Task: estimate the HSE06 ΔSCF on r2SCAN+rVV10 geometries result for a C atom (in C6H15HfN2; bonded to 3 H and N; one of 2 alike) of the adsorbed product of the step O-Hf(NEtMe)3* → O-Hf(NEtMe)(NMeCHMe)* + HNEtMe (earlier: Hf(NEtMe)4 binds at O-H and loses NEtMe as HNEtMe) on monoclinic HfO2(-111) hydroxylated to 2.3 bridged and 2.3 terminal OH groups/nm² (adsorbed at an areal density of 0.76/nm²) (remark: not checked against measurements; the product may have lower forms).
Answer: carbon 1s core-electron binding-energy shift relative to C bonded to 3 H and N in gaseous Hf(NEtMe)4, averaged over 4 such atoms -0.21 eV

Task: estimate the HSE06 ΔSCF on r2SCAN+rVV10 geometries result for a C atom (in C7H9Mn; bonded to 3 C and Mn) of the adsorbed product of the step O-H* + Mn(EtCp)2 → O-Mn(EtCp)* + EtCpH on α-cristobalite SiO2 (101) with silanol number αOH = 4.9 nm⁻² (single silanols) (adsorbed at an areal density of 0.61/nm²) (remark: not checked against measurements; the free molecule's spin state is unsure; the product may have lower forms).
Answer: ΔEB(C 1s) relative to C bound to 4 H in CH4(g) -1.24 eV